Calculations on tetragonal Sr3In2Cu2O5Se2 (I4/mmm, no. 139) with PBEsol (remark: doubtful: the gap is so narrow that the bands may be inverted) yield a hole mass (harmonic mean over directions) of 0.304 m_e. With r2SCAN, we obtain for tetragonal ordered Al0.8Ga0.2As (I-4, no. 82) a hole mass (harmonic mean over directions) of 0.241 m_e. With HSE06, we obtain for rhombohedral AgGaS2 (R-3m, no. 166) (shear strain of +1.5% between the [11-20] and [1-100] directions) (remark: doubtful) a hole mass (harmonic mean over directions) of 0.557 m_e. With LAK, we obtain for hexagonal InPO4 (P6222, no. 180) (remark: doubtful) a hole mass (harmonic mean over directions) of 3.968 m_e. With r2SCAN, we obtain for C4H12CuN2O4 (P21/c) (at 1 GPa) a hole mass (harmonic mean over directions) of 4.768 m_e and a largest spin moment on one atom of 0.621 μB. Calculations on scheelite-type LaAsO4 (in the unit cell of LaSbO4) with r2SCAN (remark: doubtful) yield a hole mass (harmonic mean over directions) of 2.879 m_e. With LAK, we obtain for tetragonal Rb2GeBr2I2 (I4/mmm, no. 139) a hole mass (harmonic mean over directions) of 0.209 m_e. With r2SCAN, we obtain for RbVN2 (Fd-3m) (remark: doubtful) a hole mass (harmonic mean over directions) of 0.290 m_e. Calculations on BaMg2O3 (Immm) with TM yield a hole mass (harmonic mean over directions) of 0.910 m_e. Calculations on tetragonal K2ZrI4Br2 (I4/m, no. 87) with PBEsol yield a hole mass (harmonic mean over directions) of 0.619 m_e. With r2SCAN, we obtain for trigonal Gd2CN2O2 (P-3m1, no. 164) ((0001) biaxial strain, ε_∥ = +1.5%, ε_⊥ = 0) a hole mass (harmonic mean over directions) of 2.917 m_e, a largest spin moment on one atom of 6.924 μB, an energy relative to the unstrained cell of 5.327 meV/atom and a mean in-plane stress, positive in tension of 3.774 GPa. With r²SCAN+D4, we obtain for cubic SiCl4 (I-43m, no. 217) (at 1.5 GPa) a hole mass (harmonic mean over directions) of 1.593 m_e. Calculations on hexagonal KSnP (P63mc, no. 186) with LDA yield a hole mass (harmonic mean over directions) of 0.356 m_e, a shear modulus (Hill average) of 22.75 GPa, a Young's modulus (Hill average) of 56.01 GPa, an elastic constant C11 of 75.30 GPa and an elastic constant C12 of 22.13 GPa. Calculations on orthorhombic MoS3 (Pnma, no. 62) ((001) biaxial strain, ε_∥ = +2.4%, ε_⊥ = 0) with r²SCAN+rVV10 yield a hole mass (harmonic mean over directions) of 1.254 m_e, an energy relative to the unstrained cell of 5.018 meV/atom and a mean in-plane stress, positive in tension of 1.480 GPa. With HISS, we obtain for delafossite CuInO2 (shear strain of +4.5% between the [1-100] and [11-20] directions) (remark: doubtful) a hole mass (harmonic mean over directions) of 1.990 m_e. Calculations on In3Al2P3As2 (R3m) (at 1 GPa) with r2SCAN yield a hole mass (harmonic mean over directions) of 0.235 m_e.